Calculated properties

When the point defect Au(Sn)⁰ (4-fold site) in Sr2Au4AgSn3 (P-4m2) (30-site supercell) is calculated with HSE06, the N(E) within ~0.4 eV of EF is 0.330 states/eV per atom.
When the (100) face of Cd2ZnSeTe2 (I-4m2) (film thickness 11.0 Å) is calculated with HSEsol, the calculated band gap is 1.96 eV.
We ran MACE-MPA-0 (machine-learned potential) on Ni9Hf4Ti5 (P31m) and found that its heat of formation is -0.39 eV/atom.
When the (11-20) face of lead monoselenide (P63/mmc) (film thickness 4.2 Å) is calculated with BLYP, the electron affinity χ is 3.35 eV. Measurements on PbSe (Fm-3m) find an electron affinity of 4.2 eV.
When the (100) face of CaRhGeSi2 (I4mm) (film thickness 6.2 Å) is calculated with r2SCAN, the surface energy is 1.01 J/m².
When the (110) face of CaLa2Cu3 (P4/mmm) (film thickness 10.0 Å) is calculated with r2SCAN, the mean distance to the closest neighbouring atom is 2.899 Å, the film thickness t from the outermost nuclear positions is 8.025 Å and the shortest interatomic distance d_min is 2.858 Å.
When the point defect Al(Pt) (site 3 of 5) in ordered PtS0.8SeTe0.2 (P3m1) (1 of 15 replaced) is calculated with r2SCAN+D3(BJ), the energy of substitution is -1.22 eV.
When K2NaNbSe4 (I-42m) is calculated with PET-OMat-S+D3(BJ) (machine-learned potential), the atomic volume is 28.5 Å3/atom.